Calculated properties

formula; space group; case; functional; ionisation energy [eV]
BiAsS3; Pnma; (001) surface, 6.5 Å film; r²SCAN+rVV10; 5.97